Simulation summary

- V2O5 (C2/m): r2SCAN+rVV10 density 3.24 g/cm³, energy above competing phases 29 meV/atom, cohesive energy 5.91 eV/atom; vs lab value: V2O5 (Pmmn): density 3.32 g/cm³ (293 K); V2O5 (orthorhombic, Pmmn): cohesive energy 3802 kJ/mol (atomization energy at 0 K)
- tetragonal Hf2Os3IrGe2 (P-4m2, No. 115): r²SCAN formation energy -0.33 eV per atom